Computed values

rhombohedral Mo$_3$S$_3$I (#148) was studied in r2SCAN, where its D(E) averaged from about 0.4 eV below to about 0.4 eV above E$_F$ equals 0.572 states/eV per atom.

A (11-20) film of Cs4KH5 (about 9 Å thick (on the ordered crystal's own axes)) was studied in HSE06, where its conduction band minimum below the vacuum level equals 0.69 eV.